DFT results

orthorhombic H in Cmmm | r²SCAN (remark: doubtful: it includes the strain energy of another functional's geometry) | structural energy difference relative to the I4/mmm form 5.68 meV per atom
hexagonal HgI in P6_3mc | WC (remark: doubtful: it includes the strain energy of another functional's geometry) | structural energy difference relative to the I4/mmm form 266.4 meV per atom